Simulation summary

We ran r²SCAN on hexagonal Y₅Si₃H in P6₃/mcm, No. 193 and found that its second-order elastic constant C11 is 179 GPa, its second-order elastic constant C12 is 51.7 GPa, its second-order elastic constant C13 is 35.6 GPa, its second-order elastic constant C33 is 134 GPa and its second-order elastic constant C44 is 59.6 GPa.
We ran r²SCAN on hexagonal Zr₂Fe₃Si (zirconium iron silicide) in P6₃/mmc, No. 194 and found that its V/N is 15 Å³ per atom.
When Y2RhAuC in P4/mmm is calculated with r²SCAN, the wavelength of the reflectance dip is 630 nm and the dip reflectivity R_dip is 45 %.
We ran r²SCAN on hexagonal Hf₁₀Ga₃Sb₃ (hafnium gallium antimonide) in P6̄2m, No. 189 and found that its calculated energy band gap is 0.0 eV.